DFT results

Q: What does r2SCAN meta-GGA give for Fe₃Zn (space group Pm-3m)?
A: The net magnetic moment μ is 1.95 μB per atom.

Q: What does r2SCAN+rVV10 give for rock-salt neodymium monotelluride (remark: 4f moments left out)?
A: The net magnetic moment μ is 0.00 μB per atom.

Q: What does r2SCAN+U give for Cr₂NbO₁₄SbY₄ (space group P222₁) (remark: the magnetic order is undecided)?
A: The net magnetic moment μ is 0.27 μB per atom.

Q: What does r2SCANh give for sulvanite-type Cu₃NbTe₄?
A: The net magnetic moment μ is 0.00 μB per atom.

Q: What does r2SCAN meta-GGA give for MoB-type tungsten monoboride?
A: The net magnetic moment μ is 0.00 μB per atom.

Task: estimate the r2SCAN meta-GGA result for O₉Zr₄ (space group P1).
Answer: net magnetic moment μ 0.00 μB per atom

Q: What does r2SCANh give for ZnTiO3 (space group P21/c)?
A: The net magnetic moment μ is 0.00 μB per atom.

Task: estimate the HSE06 hybrid DFT result for ditellurium pentoxide (Te₂O₅) (space group C2/c).
Answer: net magnetic moment μ 0.00 μB per atom